{"formula": "AgInHfS4", "sg": "Imma", "case": "cadmium substitutional on indium, 1 in 4", "xc": "r2SCAN+SOC", "ΔE_sub [eV]": 1.12}
{"formula": "fluorite-type PtAl2", "sg": "Fm-3m", "case": "In substituting for Pt, 1 in 16", "xc": "r2SCAN+SOC", "remark": "doubtful", "ΔE_sub [eV]": 3.10}